First-principles data

With optB86b-vdW on r2SCAN geometries, we obtain for vacancy-mediated Cd diffusion in RuAl (ruthenium monoaluminide) (#221) (at a Ru lattice site with a paired Ru vacancy, rich limits bounded by the pure elements or by spontaneously forming vacancies, no competing compounds included) (remark: the same calculation in r2SCAN missed its lab check; an upper bound; diffusion in real samples may be far faster) an activation energy of diffusion with equilibrium vacancies (Ru-rich) of 3.81 eV and an activation energy of diffusion with equilibrium vacancies (Al-rich) of 2.55 eV. Calculations on an additional O atom in a-Ta39Al14N47 (averaged over supercells, no ZPE correction) with r2SCAN meta-GGA (remark: not checked against measurements; a most stable site has a host atom moved to another place, and a lower one may have been missed; a lower path may have been missed; an unconverged hop may be higher; the glass itself settled at a site, which makes this unsure; for H in metallic glasses such barriers are mostly above the measured ones; a learned potential made the glass) yield an activation energy of diffusion of 2.66 eV. With optB88-vdW//rev-vdW-DF2, we obtain for the SiH2I2* → SiH2I* + I* step on CoSi2(111) with Si termination and 6.3 I per nm² preadsorbed (1.12 nm² surface supercell) (remark: the same calculation in rev-vdW-DF2 missed its lab check on clean surfaces' barriers; the layer has a lower arrangement that the search missed; a lower path may have been missed) an activation barrier from the adsorbed reactant of 1.26 eV and an energy of the transition state relative to the gas-phase reactant of 0.64 eV. Calculations on interstitial O near the interface of amorphous Al2O3 on amorphous SiO2 (5.5 Å into the amorphous Al2O3 from interface 2, bonded to 1 O at charge +2, bonded to 2 Al at charge -2) with HSE06 hybrid DFT (remark: one site in one model; the glass itself may hold the carrier; includes a wider rearrangement of the stack; not converged with the cell's size; an unsure charge correction; this method missed its lab check) yield a transition level above valence band of amorphous Al2O3 (+2/+1) of 0.30 eV, a transition level below conduction band of amorphous Al2O3 (+2/+1) of 5.14 eV, a transition level above valence band of amorphous SiO2 (+2/+1) of 0.79 eV and a transition level below conduction band of amorphous SiO2 (+2/+1) of 6.68 eV. With HSE06 ΔSCF on r2SCAN+rVV10 geometries, we obtain for a Cl atom (in Cl5W; bonded to W, and to Hf of the surface) of reacted WCl6 (split into Cl5W (on Hf and O) and Cl (on Hf)) on amorphous HfO2 with 6.7 OH groups/nm² (surface coverage 0.84 nm⁻²) (remark: not checked against measurements; one small patch, and a learned potential made the glass; other products may be lower) a core-level Cl 2p3/2 binding-energy shift (relative to Cl bonded to W in gaseous WCl6) of -1.80 eV. With rev-vdW-DF2, we obtain for HBr adsorbed on Br-precovered (7.2 nm⁻²) Al-terminated Al3Ta(110) (1.4 nm² surface supercell) (remark: the surface itself rearranges; the layer has a lower arrangement that the search missed; may include a further rebuilding of the surface) a net Bader charge on the adsorbate of -0.04 e, a work function change on adsorption of 0.21 eV and a highest harmonic wavenumber of the adsorbate of 2320 cm-1. Calculations on the band of the Mo-Cl stretch of Cl bonded to Mo (mixed with the Mo-O stretch of OH bonded to Mo and Si; 2 modes per cell) at the reacting site before the step O-H* + O-MoCl4* → (O)2MoCl3* + HCl (earlier: MoCl5 binds at O-H and loses Cl as HCl) on amorphous SiO2 with 4.1 OH/nm² (1.5 nm² supercell) with r2SCAN+rVV10 (remark: one small patch, and a learned potential made the glass) yield a mean length of the stretching bonds of 2.240 Å and a Cartesian force constant between the bond's two atoms (along the bond) of 14.6 eV/Å². Calculations on an O vacancy near the interface of HfO2/SiO2 on Si(001) (model 2) (2.0 Å into the amorphous HfO2 from interface 3, the second interface of SiO2 with HfO2, at a site bonded to 3 Hf, Fermi level at the VBM of Si, against O2 molecules) with HISS (remark: one site in one model; not checked against measurements) yield a formation energy (charge 0) of 6.90 eV. With DFT-LDA, we obtain for a bilayer of α-In2Se3-type In2S3 (fourfold side up) on α-In2Se3-type In2S3 (fourfold side down) in AbBcA BaCcB stacking (at -2% biaxial strain, sites lettered from the bottom, anions in capitals) (remark: not checked against measurements; a layer's own planes slip at some shifts, so it may keep its form only by symmetry) an interlayer spacing between the facing atomic planes of 2.813 Å, an electrostatic potential step (vacuum above minus below) of 19.0 mV, an interlayer shear mode of rigid layers of 15.2 cm-1, an interlayer breathing mode of rigid layers of 26.0 cm-1 and a mean electrostatic potential at the upper layer's atoms minus the lower's of 18.8 mV. Calculations on a Hf atom (bonded to 7 O at 2.05 to 2.32 Å; bonded to the added O; 3.2 Å into the amorphous HfO2 from the interface) at interstitial O (charge 0; 2.8 Å into the amorphous HfO2 from the interface) in a stack of amorphous HfO2 on amorphous In3GaZn2O8 with HSE06 ΔSCF (remark: atoms' shifts narrowly missed their lab check; one small model of the interface; includes a wider rearrangement of the stack; atoms move off their sites; the frozen core made Hf's shifts 21% too large in test molecules) yield a core-level Hf 4f binding-energy shift (relative to the mean line inside the amorphous HfO2 without the defect) of 0.43 eV. With binary-encounter-Bethe (BEB) theory on Hartree-Fock orbitals with an ωB97M-V threshold, we obtain for gaseous NiF3 (name: nickel trifluoride) (remark: not checked against measurements; its ionization threshold is unsure) an electron-impact ionization rate coefficient (Maxwellian electrons, kT = 2 eV) of 9.5e-18 m³/s and an electron-impact ionization rate coefficient (Maxwellian electrons, kT = 3 eV) of 1.7e-16 m³/s. With LAK on r2SCAN geometries, we obtain for the O atom (of those within 4 Å) whose 1s level changes most at an O vacancy holding one H (charge -1; with two electrons trapped on metals) in amorphous multicomponent oxide with In, Ga and Zn cations in a mole ratio of 1:4:1 (remark: such values missed their lab check; a learned potential made the glass; some sites may ionize in a larger cell; some sites include a lasting rearrangement of the glass; most sites are probably less stable than at charge +1) a size of the quadrupole coupling C_Q of ¹⁷O (mean over the 6 sites where it's bonded to 1 In and 2 Ga) of 4.23 MHz. With DFT-LDA, we obtain for monoclinic (P21/c) HfO2 with Y on 6.25% of cation sites and H on 3.12% of anion sites (unstressed, disorder represented by a single Hf30Y2O62H2 quasirandom cell) (remark: not checked against measurements) an energy relative to the polar Pca21 phase of -41.3 meV per formula unit. Calculations on the reaction CH3CH2I* → CH3CHI* + H* on Rh(111) precovered with 9.9 CO per nm² (1.01 nm² cell) with rev-vdW-DF2 (remark: this method missed its lab check on clean surfaces' barriers; the clean surface's value is doubtful) yield an energy of the transition state less that on the clean surface, both relative to the gas of 1.36 eV. With one-shot HSE06 on r2SCAN+rVV10 orbitals and geometries, we obtain for a free-standing (001) slab of polar orthorhombic (Pca21) Hf0.5Zr0.5O2 with 6 cation layers (c polar axis, Hf and Zr ordered in alternate planes, 1×2 lateral cell, 2 pairs of OH⁻ (positive face) and H⁺ (negative face), 1 Be at Hf sites plus 1 O vacancy per 53 Å² cell, dopants in the surface cation layer of the positive face) (remark: not checked against measurements; includes a lasting rearrangement of the host) a solution energy (taking up wurtzite BeO and giving off monoclinic HfO2) of 0.776 eV per Be. Calculations on Sc migration by the vacancy mechanism in Ti2CN (I41/amd) (an ordered alloy, on Ti's site, paired with a vacancy of Ti) with RPBE on r2SCAN geometries (remark: not checked against measurements; activation energies built on it missed their lab check) yield a migration barrier (in all three dimensions) of 4.21 eV and a top of the highest hop in which the guest moves (above the lowest guest-vacancy pair) of 4.07 eV.